gaseous Rh(C5Me5)(CO), name: carbonyl(pentamethylcyclopentadienyl)rhodium by PBE0-D3(BJ)//ωB97X-D3(BJ) (remark: not checked against measurements; a ground state's spin is unsure) → VIE 6.11 eV, first adiabatic ionization energy 5.90 eV, EA_vert 0.85 eV, EA_ad 1.24 eV
gaseous Ti(SH), name: (sulfanyl)titanium by r2SCAN-D4//ωB97X-D3(BJ) (remark: not checked against measurements; not a one-electron transition, so may not be a spectrum's first strong band) → VIE 6.85 eV
gaseous HfCp2Cl2, name: dichlorobis(cyclopentadienyl)hafnium by r2SCAN-D4//ωB97X-D3(BJ) (remark: not checked against measurements) → VIE 8.19 eV, first adiabatic ionization energy 7.99 eV, EA_vert 0.25 eV, EA_ad 0.65 eV, anion VDE 0.97 eV
gaseous SnHMe, name: hydrido(methyl)tin by r2SCAN-D4//ωB97X-D3(BJ) (remark: not checked against measurements) → VIE 8.29 eV, adiabatic IE with rearrangement upon ionization 7.22 eV, EA_vert 1.01 eV, EA_ad 1.09 eV, anion VDE 1.09 eV
gaseous Zn(OSiMe3), name: (trimethylsiloxo)zinc by r2SCAN-D4//ωB97X-D3(BJ) (remark: not checked against measurements) → VIE 8.50 eV, adiabatic IE with rearrangement upon ionization 6.13 eV, EA_vert 1.63 eV, EA_ad 1.87 eV, anion VDE 2.28 eV
gaseous SiN, name: silicon mononitride by B2GP-PLYP-D3(BJ)//ωB97X-D3(BJ) (remark: not checked against measurements) → VIE 10.13 eV, EA_vert 3.21 eV
gaseous InMe3(NHMe2), name: (dimethylamine)trimethylindium by r2SCAN-D4//ωB97X-D3(BJ) (remark: not checked against measurements) → VIE 7.98 eV, first adiabatic ionization energy 7.12 eV
gaseous GaH2Et, name: ethyldihydridogallium by PBE0-D3(BJ)//ωB97X-D3(BJ) → VIE 9.60 eV
gaseous GaMe(CF3), name: methyl(trifluoromethyl)gallium by CCSD(T)//ωB97X-D3(BJ) (remark: not checked against measurements) → VIE 8.16 eV, first adiabatic ionization energy 7.05 eV, EA_vert 1.45 eV, EA_ad 1.96 eV, anion VDE 2.37 eV
gaseous YMeCl2, name: dichloro(methyl)yttrium by B2GP-PLYP-D3(BJ)//ωB97X-D3(BJ) (remark: not checked against measurements) → VIE 9.47 eV, first adiabatic ionization energy 8.54 eV, EA_vert 1.09 eV, EA_ad 1.24 eV, anion VDE 1.38 eV
gaseous LaH, name: lanthanum monohydride by PBE0-D3(BJ)//ωB97X-D3(BJ) (remark: not checked against measurements; not a one-electron transition, so may not be a spectrum's first strong band) → VIE 5.58 eV
gaseous FeOBr, name: bromooxoiron by PBE0-D3(BJ)//ωB97X-D3(BJ) (remark: not checked against measurements) → VIE 10.53 eV, EA_vert 2.52 eV, EA_ad 2.58 eV, anion VDE 2.69 eV
gaseous Ru(C2H4)(CO), name: carbonyl(ethylene)ruthenium by PBE0-D3(BJ)//ωB97X-D3(BJ) (remark: not checked against measurements; a ground state's spin is unsure) → VIE 7.01 eV, first adiabatic ionization energy 6.92 eV, EA_vert 0.67 eV, EA_ad 1.13 eV
gaseous V(OMe), name: methoxovanadium by PBE0-D3(BJ)//ωB97X-D3(BJ) (remark: not checked against measurements) → VIE 6.75 eV, first adiabatic ionization energy 6.50 eV, EA_vert 0.50 eV, EA_ad 0.54 eV, anion VDE 0.58 eV
gaseous InMe2(NCO), name: (isocyanato)dimethylindium by ωB97M-V//ωB97X-D3(BJ) (remark: not checked against measurements) → VIE 9.71 eV, first adiabatic ionization energy 9.00 eV, EA_ad 0.96 eV, anion VDE 1.91 eV
gaseous AlI3, name: aluminium triiodide by r2SCAN-D4//ωB97X-D3(BJ) (remark: this method's mean absolute error is over its lab check's limit) → VIE 9.01 eV